First-principles data

| Formula | Space group | Case | Theory | Remark | Migration energy E_m of Cu_i along the easiest route [eV] |
|---|---|---|---|---|---|
| Ni6Al2O9 | P-31m, #162 | ion: Cu, by: interstitial, directions: 1 | r²SCAN+U (on a learned potential's structures, which DFT didn't relax again where its forces were small, with any size correction from that potential's own relaxations) | - | 3.99 |
| SiC | Pmc21 | ion: Cu, by: interstitial, directions: 1 | r²SCAN (on a learned potential's structures, which DFT didn't relax again where its forces were small, with any size correction from that potential's own relaxations) | here with no correction for the supercell's size | 4.58 |
| barium tungsten oxide-II | - | - | r²SCAN (on a learned potential's structures, which DFT didn't relax again where its forces were small, with any size correction from that potential's own relaxations) | here with no correction for the supercell's size | 0.67 |
| MgAl2SnN4 | P-421c, #114 | ion: Cu, by: interstitial, directions: 1 | r²SCAN (on a learned potential's structures, which DFT didn't relax again where its forces were small, with any size correction from that potential's own relaxations) | - | 2.00 |
| MgZr2O5 | Cmcm | - | r²SCAN (on a learned potential's structures, which DFT didn't relax again where its forces were small, with any size correction from that potential's own relaxations) | - | 1.34 |
| SmPaO4 | R-3m, #166 | - | r²SCAN (on a learned potential's structures, which DFT didn't relax again where its forces were small, with any size correction from that potential's own relaxations) | - | 1.70 |
| Al2Ge3O9 | P-1, #2 | ion: Cu, by: interstitial, directions: 1 | r²SCAN (on a learned potential's structures, which DFT didn't relax again where its forces were small, with any size correction from that potential's own relaxations) | - | 0.66 |
| Mg3Ge3V2O12 | C2/c, #15 | ion: Cu, by: interstitial, directions: 1 | r²SCAN+U (on a learned potential's structures, which DFT didn't relax again where its forces were small, with any size correction from that potential's own relaxations) | here with no correction for the supercell's size | 0.7 |
| HfZr2O6 | Pca21, #29 | - | r²SCAN (on a learned potential's structures, which DFT didn't relax again where its forces were small, with any size correction from that potential's own relaxations) | here with no correction for the supercell's size | 0.93 |
| GdAlO3 perovskite | Pnma | ion: Cu, by: interstitial, directions: 1 | r²SCAN (on a learned potential's structures, which DFT didn't relax again where its forces were small, with any size correction from that potential's own relaxations) | - | 0.66 |
| Mg15V2O18 | C2/m, #12 | - | r²SCAN+U (on a learned potential's structures, which DFT didn't relax again where its forces were small, with any size correction from that potential's own relaxations) | - | 3.43 |
| Ce2ZrO6 | Ccce | ion: Cu, by: interstitial, directions: 1 | r²SCAN (on a learned potential's structures, which DFT didn't relax again where its forces were small, with any size correction from that potential's own relaxations) | here with no correction for the supercell's size | 1.43 |
| brownmillerite Sr2In2O5 | - | - | r²SCAN (on a learned potential's structures, which DFT didn't relax again where its forces were small, with any size correction from that potential's own relaxations) | - | 0.45 |
| YPaO4 | I41/amd, #141 | ion: Cu, by: interstitial, directions: 1 | r²SCAN (on a learned potential's structures, which DFT didn't relax again where its forces were small, with any size correction from that potential's own relaxations) | - | 2.14 |
| Zn3Mo2O9 | P21/m, #11 | - | r²SCAN (on a learned potential's structures, which DFT didn't relax again where its forces were small, with any size correction from that potential's own relaxations) | - | 0.34 |
| orthorhombic LaFeO3 | Pnma | ion: Cu, by: interstitial, directions: 1 | r²SCAN+U (on a learned potential's structures, which DFT didn't relax again where its forces were small, with any size correction from that potential's own relaxations) | - | 0.52 |
| YWN3 | R3c, #161 | ion: Cu, by: interstitial, directions: 1 | r²SCAN (on a learned potential's structures, which DFT didn't relax again where its forces were small, with any size correction from that potential's own relaxations) | here with no correction for the supercell's size | 0.89 |
| La2Hf3O9 | P-3c1, #165 | ion: Cu, by: interstitial, directions: 1 | r²SCAN (on a learned potential's structures, which DFT didn't relax again where its forces were small, with any size correction from that potential's own relaxations) | - | 3.42 |
| Pr2Ti3O9 | C2, #5 | - | r²SCAN (on a learned potential's structures, which DFT didn't relax again where its forces were small, with any size correction from that potential's own relaxations) | here with no correction for the supercell's size | 0.39 |
| pyrochlore gadolinium digermanate | - | ion: Cu, by: interstitial, directions: 1 | r²SCAN (on a learned potential's structures, which DFT didn't relax again where its forces were small, with any size correction from that potential's own relaxations) | - | 1.67 |
| pyrochlore gadolinium stannate | - | ion: Cu, by: interstitial, directions: 1 | r²SCAN (on a learned potential's structures, which DFT didn't relax again where its forces were small, with any size correction from that potential's own relaxations) | - | 1.51 |
| Sr2MgGeO5 | Ima2, #46 | ion: Cu, by: interstitial, directions: 1 | r²SCAN (on a learned potential's structures, which DFT didn't relax again where its forces were small, with any size correction from that potential's own relaxations) | here with no correction for the supercell's size | 0.45 |
| CeTh3O8 | Pmmm, #47 | - | r²SCAN (on a learned potential's structures, which DFT didn't relax again where its forces were small, with any size correction from that potential's own relaxations) | - | 2.17 |
| nickel orthovanadate | Pmna, #53 | - | r²SCAN+U (on a learned potential's structures, which DFT didn't relax again where its forces were small, with any size correction from that potential's own relaxations) | - | 3.03 |
| pyrochlore lutetium digermanate | - | ion: Cu, by: interstitial, directions: 1 | r²SCAN (on a learned potential's structures, which DFT didn't relax again where its forces were small, with any size correction from that potential's own relaxations) | - | 1.89 |
| HfB2O5 | C2/c, #15 | - | r²SCAN (on a learned potential's structures, which DFT didn't relax again where its forces were small, with any size correction from that potential's own relaxations) | - | 0.71 |
| Si24O48(O2) | R3m, #160 | - | r²SCAN (on a learned potential's structures, which DFT didn't relax again where its forces were small, with any size correction from that potential's own relaxations) | here with no correction for the supercell's size | 1.83 |